DFT results

Formula & Space group & Case & Method & Remark & Direct multiphonon capture cross-section at 300 K (electron capture at charge +1) [cm²] \\
\hline
4H-SiC & P6$_3$mc & Mg$_\text{Si}$–C$_\text{i}$ pair, on the quasi-cubic site of Si, net spin 1 μB at charge +1 and 0 μB at charge 0, in a metastable form at charge 0 & HISS + one-dimensional multiphonon theory with HSE06 coupling & it has rearranged away from the named sites; other routes probably dominate; such values missed their lab check badly, and real capture can be far faster & 6.1e-22 \\